{"compound": "(100) Pd3Au surface", "space_group": "I4/mmm, no. 139", "system": "7.9 Å thick layer", "method": "MACE-MPA-0 (machine-learned potential)", "surface energy per unit area [J/m2]": 1.43}
{"compound": "V5Cr4", "space_group": "I4/mmm", "system": "(110) surface, 18.4 Å film", "method": "LDA", "remark": "doubtful: it includes the strain energy of another functional's geometry", "surface energy per unit area [J/m2]": 3.22}
{"compound": "(010) KTaO3 surface", "space_group": "C2/c, no. 15", "system": "10.6 Å thick layer", "method": "HISS", "remark": "doubtful: it includes the strain energy of another functional's geometry", "surface energy per unit area [J/m2]": 0.70}
{"compound": "(11-20) RuCo3Ni3 surface", "space_group": "R3m, no. 160", "system": "6.3 Å thick layer", "method": "PBEsol", "surface energy per unit area [J/m2]": 2.74}
{"compound": "(010) ordered GaP0.5As0.5 surface", "space_group": "P2_1/m, no. 11", "system": "9.8 Å thick layer", "method": "HSE06", "surface energy per unit area [J/m2]": 0.80}
{"compound": "(100) CsCuBr3 surface", "space_group": "I4/mmm, no. 139", "system": "14.6 Å thick layer", "method": "r2SCAN", "surface energy per unit area [J/m2]": 0.14}
{"compound": "(10-10) Sr3RhIn3Sn2 surface", "space_group": "P-62m, no. 189", "system": "13.3 Å thick layer", "method": "r2SCAN", "surface energy per unit area [J/m2]": 0.69}
{"compound": "(010) CuTiGe surface", "space_group": "Pnma, no. 62", "system": "3.8 Å thick layer", "method": "LDA", "remark": "doubtful: it includes the strain energy of another functional's geometry", "surface energy per unit area [J/m2]": 1.93}
{"compound": "(10-10) Y3Pd2Zn surface", "space_group": "P-3m1, no. 164", "system": "4.3 Å thick layer", "method": "r2SCAN", "surface energy per unit area [J/m2]": 1.19}
{"compound": "(0001) Au2Bi3 surface", "space_group": "P6_3/mmc, no. 194", "system": "20.0 Å thick layer", "method": "MACE-MPA-0 (machine-learned potential)", "surface energy per unit area [J/m2]": 0.29}
{"compound": "(001) WMo2O6 surface", "space_group": "P4_2/mnm, no. 136", "system": "12.1 Å thick layer", "method": "r2SCAN+rVV10", "surface energy per unit area [J/m2]": 1.66}
{"compound": "Sc5Bi4Te", "space_group": "I4/m", "system": "(100) surface, 9.3 Å film", "method": "PET-MAD-S 1.6 (machine-learned potential)", "surface energy per unit area [J/m2]": 0.66}
{"compound": "(010) TiSi2C3 surface", "space_group": "Imm2, no. 44", "system": "9.6 Å thick layer", "method": "optB86b-vdW", "remark": "doubtful: it includes the strain energy of another functional's geometry", "surface energy per unit area [J/m2]": 2.57}
{"compound": "(11-20) Nb4V2Mo3 surface", "space_group": "P-3m1, no. 164", "system": "9.0 Å thick layer", "method": "SevenNet-0 (machine-learned potential)", "surface energy per unit area [J/m2]": 2.46}
{"compound": "(100) ordered Cd0.4Hg0.6Te surface", "space_group": "Imm2, no. 44", "system": "6.9 Å thick layer", "method": "PBEsol", "surface energy per unit area [J/m2]": 0.23}
{"compound": "(110) RhBi4 surface", "space_group": "P4/nbm, no. 125", "system": "19.9 Å thick layer", "method": "r2SCAN", "surface energy per unit area [J/m2]": 0.45}
{"compound": "(001) Cu2Al surface", "space_group": "I4_1/amd, no. 141", "system": "22.2 Å thick layer", "method": "r2SCAN+D3(BJ)-ATM", "surface energy per unit area [J/m2]": 1.84}
{"compound": "(10-10) FeCo3Pd2 surface", "space_group": "P-3m1, no. 164", "system": "6.8 Å thick layer", "method": "HSE06", "remark": "doubtful: it includes the strain energy of another functional's geometry", "surface energy per unit area [J/m2]": 1.67}
{"compound": "(110) Na3LiWO5 surface", "space_group": "P-1, no. 2", "system": "8.7 Å thick layer", "method": "PBEsol", "surface energy per unit area [J/m2]": 0.46}
{"compound": "Sr2Sb2Te", "space_group": "I4/mmm", "system": "(101) surface, 12.5 Å film", "method": "HISS", "remark": "doubtful: it includes the strain energy of another functional's geometry", "surface energy per unit area [J/m2]": 0.32}
{"compound": "(010) Zr5NbC6 surface", "space_group": "C2/m, no. 12", "system": "14.7 Å thick layer", "method": "optPBE-vdW", "remark": "doubtful: it includes the strain energy of another functional's geometry", "surface energy per unit area [J/m2]": 3.29}
{"compound": "(100) ordered Cd0.25Hg0.5Zn0.25S surface", "space_group": "I-42m, no. 121", "system": "8.6 Å thick layer", "method": "HSE06", "surface energy per unit area [J/m2]": 0.67}
{"compound": "(10-10) La2PdAl6 surface", "space_group": "P-3m1, no. 164", "system": "21.0 Å thick layer", "method": "HISS", "remark": "doubtful: it includes the strain energy of another functional's geometry", "surface energy per unit area [J/m2]": 1.00}
{"compound": "Cs2PbSbH", "space_group": "P21/m", "system": "(010) surface, 7.0 Å film", "method": "PBEsol", "surface energy per unit area [J/m2]": 0.27}
{"compound": "(010) Ir3B2 surface", "space_group": "Fdd2, no. 43", "system": "6.0 Å thick layer", "method": "r2SCAN+SOC", "surface energy per unit area [J/m2]": 2.82}
{"compound": "BaPb3", "space_group": "R-3m", "system": "(0001) surface, 5.7 Å film", "method": "PBEsol", "surface energy per unit area [J/m2]": 0.40}
{"compound": "(101) RbCo2Se2 surface", "space_group": "I4/mmm, no. 139", "system": "11.0 Å thick layer", "method": "HSE06", "remark": "doubtful: it includes the strain energy of another functional's geometry", "surface energy per unit area [J/m2]": 0.25}
{"compound": "(010) YHOSe surface", "space_group": "P2_1/m, no. 11", "system": "11.8 Å thick layer", "method": "r2SCAN", "surface energy per unit area [J/m2]": 0.70}
{"compound": "(101) LaGa6 surface", "space_group": "P4/nbm, no. 125", "system": "11.8 Å thick layer", "method": "PET-MAD-S 1.6 (machine-learned potential)", "remark": "doubtful", "surface energy per unit area [J/m2]": 0.84}
{"compound": "(100) Ruddlesden-Popper Sr2TiO4 surface", "space_group": "I4/mmm, no. 139", "system": "3.9 Å thick layer", "method": "PBEsol", "surface energy per unit area [J/m2]": 0.86}
{"compound": "(110) Fe5Co3PdNi surface", "space_group": "P4mm, no. 99", "system": "7.6 Å thick layer", "method": "HISS", "remark": "doubtful: it includes the strain energy of another functional's geometry", "surface energy per unit area [J/m2]": 1.86}
{"compound": "(100) Cs2CuAuCl2Br4 surface", "space_group": "I4/mmm, no. 139", "system": "14.9 Å thick layer", "method": "r2SCAN+D3(BJ)+SOC", "surface energy per unit area [J/m2]": 0.24}